First-principles data

Within PET-OMat-S (machine-learned potential), Sn4Ir3Fe [R3] (remark: not the ground state) is found to have an incompressibility of 154 GPa.

Within GFN1-xTB (tight binding), WZ GaAs is found to have an incompressibility of 56 GPa. Measurements on GaAs (zincblende, F-43m) find a bulk modulus of 75.3 GPa.